Computed values

Q: What does DFT-PBEsol give for Sr₂NbSnO₆ (space group P4/mmm, #123)?
A: The density of states within about 0.2 eV of the Fermi energy is 0.418 states/eV per atom.